Calculated properties

| Crystal | Symmetry | Theory | Remark | Top optical phonon [cm-1] |
|---|---|---|---|---|
| SrBiSe2F | P4/nmm | r2SCAN+rVV10 | has imaginary modes; without LO-TO splitting | 317 |